monoclinic Ga3 Ge3 Lu1 O14 Si1 (C2/m, #12) by DFT (r2SCAN) → orientationally averaged electronic relative permittivity ε_r,∞ 4.252, n_avg (long-wavelength limit, mean over directions) 2.062
MgO2 (Pa-3) by r2SCAN+D3(BJ)-ATM → orientationally averaged electronic relative permittivity ε_r,∞ 2.850, n_avg (long-wavelength limit, mean over directions) 1.688, birefringence (n_e − n_o) 0.000
cubic Al1 As1 O6 Sr2 (Fm-3m, #225), +2% strain applied along the [111] axis by DFT (PBEsol) (remark: doubtful) → orientationally averaged electronic relative permittivity ε_r,∞ 4.241, n_avg (long-wavelength limit, mean over directions) 2.059, birefringence (n_e − n_o) 0.003
monoclinic Hf2 O6 Ti1 (C2/m, #12) by r2SCAN+D3(BJ)-ATM → orientationally averaged electronic relative permittivity ε_r,∞ 4.280, n_avg (long-wavelength limit, mean over directions) 2.069